Simulation summary

HfCuF6 (R-3, rhombohedral) by HSE06 -> net magnetization 0.1 μB/atom
In4Pt4Co4Zr3Hf (P-43m, cubic), parallel spin alignment by HISS -> net magnetization 0.5 μB/atom
rhombohedral divanadium trioxide by OFR2 -> net magnetization 0.8 μB/atom
CoCaSb2 (P4/nmm, tetragonal), at 2 gigapascals by LDA -> net magnetization 0.1 μB/atom
Ru4VGe3 (I4/mmm, tetragonal) by GAM -> net magnetization 0.1 μB/atom
Pb2Nb3Ti3 (R32, rhombohedral) by r2SCAN -> net magnetization 0.3 μB/atom
PdCo2Fe5 (I-4m2, tetragonal), +1.5% equibiaxial strain in (001), other strain components zero by PBEsol -> net magnetization 2.1 μB/atom
Fe3Nb (Pm-3m, cubic), constrained to the VFe3 lattice by MS-B86bl -> net magnetization 0.7 μB/atom
RuRb2I6 (Fm-3m, cubic) by HSE06 -> net magnetization 0.2 μB/atom
Pt4UB (P6/mmm, hexagonal), +1.5% equibiaxial strain in (11-20), other strain components zero by HSE06 (remark: doubtful: the cells may be in different spin or electronic states, so their differences needn't come from the stated change) -> net magnetization 0.4 μB/atom
Ir3CoRh4Mn4Si4 (P-43m, cubic) by LDA -> net magnetization 1.2 μB/atom
Ag14IrCo (Cmmm, orthorhombic) by r2SCAN -> net magnetization 0.1 μB/atom